chalcopyrite ZnSnP2 [I-42d], -0.8% uniaxial strain along [001]; DFT-HSE06; lowest optical phonon frequency at Γ (imaginary shown as negative): 86.31 1/cm
tetragonal Sc2ZnAl [P4/mmm, no. 123], +1% (110) biaxial strain; DFT-HSE06; lowest optical phonon frequency at Γ (imaginary shown as negative): 150.8 1/cm
rhombohedral MoRu4Co [R3, no. 146], +1.6% (0001) biaxial strain; DFT-PBEsol; lowest optical phonon frequency at Γ (imaginary shown as negative): 148.1 1/cm
tetragonal TaAg2Cu3 [P4mm, no. 99], pressure: 8 GPa; DFT-HSE06; lowest optical phonon frequency at Γ (imaginary shown as negative): 79.38 1/cm
tetragonal Ba3In2O6 [I4/mmm, no. 139]; DFT-r2SCAN; lowest optical phonon frequency at Γ (imaginary shown as negative): 59.88 1/cm; average lattice thermal conductivity at 300 K: 2.448 W/m-K; κL (⊥ c, 300 K): 2.668 W/m-K; lattice thermal conductivity parallel to c (300 K): 2.008 W/m-K; mean phonon thermal conductivity κph at 300 K, excluding phonon-isotope scattering: 2.450 W/m-K
tetragonal Na2BaSrP2 [P-4m2, no. 115]; DFT-HSE06; lowest optical phonon frequency at Γ (imaginary shown as negative): 66.12 1/cm
orthorhombic Rb4AlGa3Si2Ge2 [Imm2, no. 44], +2.4% [001] uniaxial strain, lateral dimensions fixed; DFT-PBEsol; lowest optical phonon frequency at Γ (imaginary shown as negative): 43.69 1/cm
rhombohedral Al2TeS [R3m, no. 160], constrained to the Ga2TeS lattice; DFT-PBEsol; lowest optical phonon frequency at Γ (imaginary shown as negative): 106.9 1/cm
cubic Sn3Si5 [P-43m, no. 215]; PET-OMat-S (machine-learned potential); lowest optical phonon frequency at Γ (imaginary shown as negative): 67.80 1/cm
tetragonal Ba3Ti2S7 [I4/mmm, no. 139], pressure: 1 GPa; DFT-PBEsol; lowest optical phonon frequency at Γ (imaginary shown as negative): 37.77 1/cm
tetragonal VW2 [I4/mmm, no. 139], under +3% shear between [001] and [110]; DFT-r2SCAN; lowest optical phonon frequency at Γ (imaginary shown as negative): 163.6 1/cm
tetragonal HfV3P2 [I4mm, no. 107], +1.5% (110) biaxial strain; DFT-r2SCAN; lowest optical phonon frequency at Γ (imaginary shown as negative): 109.4 1/cm